Calculations on Au₄AgSn in C2/m, no. 12 with r2SCAN yield a density of states N(E) averaged over approximately EF ± 0.2 eV of 0.238 states/eV per atom. With r2SCAN+SOC, we obtain for La₂Au₄Ag₃ in Fmmm, no. 69 a density of states N(E) averaged over approximately EF ± 0.2 eV of 0.505 states/eV per atom. With PBEsol, we obtain for the (11-20) surface of Sr2RhGa in R3m (8.6 Å film) (remark: doubtful) a density of states N(E) averaged over approximately EF ± 0.2 eV of 0.597 states/eV per atom. With PBEsol, we obtain for the Ir₃Rh₂ (110) surface in I4/mmm, no. 139 (5.7 Å slab) a density of states N(E) averaged over approximately EF ± 0.2 eV of 1.361 states/eV per atom. With SG4, we obtain for the PtNi₂CuAl₄ (110) surface in P4mm, no. 99 (6.2 Å slab) (remark: doubtful) a density of states N(E) averaged over approximately EF ± 0.2 eV of 0.485 states/eV per atom. Calculations on TiV2Mn in Immm with WC yield a density of states N(E) averaged over approximately EF ± 0.2 eV of 1.033 states/eV per atom and an average vF of 3.063 10⁵ m/s. Calculations on the MgSc₂B₆ (101̄0) surface in P6/mmm, no. 191 (9.3 Å slab) with r2SCAN yield a density of states N(E) averaged over approximately EF ± 0.2 eV of 0.228 states/eV per atom. With r2SCAN, we obtain for the Ti₃TaAl₂C₂ (112̄0) surface in P3m1, no. 156 (7.6 Å slab) a density of states N(E) averaged over approximately EF ± 0.2 eV of 0.603 states/eV per atom. Calculations on Rh₄CoAl₅ in P4/mmm, no. 123 with HSE06 yield a density of states N(E) averaged over approximately EF ± 0.2 eV of 0.195 states/eV per atom, a spin polarization P close to the Fermi level of 46.38 % and a maximum local spin moment of 1.285 μ_B. With r2SCAN, we obtain for the Y₃BiTe₂ (010) surface in C2/m, no. 12 (13.0 Å slab) a density of states N(E) averaged over approximately EF ± 0.2 eV of 0.626 states/eV per atom. With r2SCAN+D4, we obtain for the ordered InP₀.₆As₀.₄ (112̄0) surface in R3̄m, no. 166 (7.8 Å slab) (remark: doubtful) a density of states N(E) averaged over approximately EF ± 0.2 eV of 0.307 states/eV per atom. Calculations on the (010) surface of Ca3Ni2Sn4 in C2/m (9.1 Å film) with r2SCAN yield a density of states N(E) averaged over approximately EF ± 0.2 eV of 0.595 states/eV per atom. Calculations on the SrIn₂Bi (100) surface in Pmmn, no. 59 (4.9 Å slab) with HSE06 yield a density of states N(E) averaged over approximately EF ± 0.2 eV of 0.317 states/eV per atom. With r2SCAN, we obtain for the LaRu₂Si₂N (100) surface in I4/mmm, no. 139 (6.1 Å slab) a density of states N(E) averaged over approximately EF ± 0.2 eV of 0.428 states/eV per atom. With HSE06, we obtain for the Ru₂Si (010) surface in Pnma, no. 62 (8.0 Å slab) a density of states N(E) averaged over approximately EF ± 0.2 eV of 0.338 states/eV per atom. With PBEsol, we obtain for BaIrGe in P4/nmm, no. 129 a density of states N(E) averaged over approximately EF ± 0.2 eV of 0.753 states/eV per atom, a VRH shear modulus G of 20.20 GPa, an isotropic Young's modulus in the Voigt–Reuss–Hill (VRH) scheme of 48.06 GPa, a single-crystal elastic constant C11 of 114.0 GPa, a single-crystal elastic constant C12 of 34.13 GPa and a single-crystal elastic constant C13 of 11.98 GPa. With r2SCAN+SOC, we obtain for BaPt₂In in P6₃/mmc, no. 194 (remark: doubtful) a density of states N(E) averaged over approximately EF ± 0.2 eV of 0.405 states/eV per atom. Calculations on the Ba₃Sr₂Ca (100) surface in Cmmm, no. 65 (13.3 Å slab) with r2SCAN (remark: doubtful) yield a density of states N(E) averaged over approximately EF ± 0.2 eV of 1.287 states/eV per atom. With TM, we obtain for the Nb₂Mo₃Si₁₀ (010) surface in Fmmm, no. 69 (8.0 Å slab) a density of states N(E) averaged over approximately EF ± 0.2 eV of 0.478 states/eV per atom. Calculations on Ba2PtGa in R3m with HSE06 yield a density of states N(E) averaged over approximately EF ± 0.2 eV of 0.909 states/eV per atom. Calculations on a (101̄0) thin film of YZn₂Ga (thickness t ≈ 7 Å (ordered-cell indices), La substitution at the outermost Y sites) with PBEsol yield a density of states N(E) averaged over approximately EF ± 0.2 eV of 0.543 states/eV per atom. With LDA, we obtain for the (11-20) surface of CaZnGe in P-6m2 (6.3 Å film) a density of states N(E) averaged over approximately EF ± 0.2 eV of 0.545 states/eV per atom. Calculations on a (112̄0) thin film of Ta₃TiC₄ (~8 Å thick ({110} of the parent cubic lattice)) with EV93 yield a density of states N(E) averaged over approximately EF ± 0.2 eV of 0.337 states/eV per atom. Calculations on the SrSc₄Ni₅ (110) surface in P4/mmm, no. 123 (6.8 Å slab) with WC yield a density of states N(E) averaged over approximately EF ± 0.2 eV of 0.635 states/eV per atom.